Simulation summary

compound & symmetry & system & functional & remark & result \\
\hline
wurtzite BeO & P63mc & interstitial K, in the lowest form on its migration path & r2SCAN & not checked against measurements & trace of the relaxation volume tensor for q = +1, EF at the VBM 25.9 Å^3; defect relaxation volume in charge state +1 at EF = E_CBM 33.8 Å^3 \\
vanadium nitride & P-6m2 & Sn solute, chemical-potential range limited by precipitation of the pure elements or by vacancies forming spontaneously, without other compounds as competing phases & optB86b-vdW on r2SCAN geometries & not checked against measurements & Q_int (equilibrium, V-rich, from the most stable site) 10.79 eV; Q_int (equilibrium, N-rich, from the most stable site) 13.52 eV \\
beta-silicon nitride & - & vacancy-carbon pair (V_N–C_Si), at the N site with 3 Si neighbors (average distance 1.73 Å), spin moment 0 μB in the +1 charge state and 1 μB in the 0 charge state & DD-r2SCAN & such barriers missed their lab check, and real ones can be far lower & classical activation energy for hole capture at charge 0, from the CC diagram 1.30 eV; Marcus activation energy for hole capture by the defect in charge state 0 1.35 eV \\
bare silicon (001) surface with a 2×1 reconstruction & - & band of the bend of SiH bonded to three Si (2 modes per cell) at the reacting site after the step Ge2H6(g) → Ge2H5* + H* (at neighbouring atoms of two dimers in one row (bare Si and bare Ge)), cell area 2.4 nm² & r2SCAN+rVV10 & not checked against measurements; the product may have lower forms & IR intensity per cell from the dynamic dipole normal to the surface 0.1 km/mol \\